Ca$_2$LaYIr$_2$Zn$_2$ (C2, #5)
functional: optB88-vdW
remark: doubtful: it includes the strain energy of another functional's geometry
excess enthalpy over a mechanical mixture of Amm2 CaLaIrZn and Amm2 CaYIrZn: 1.202 meV per atom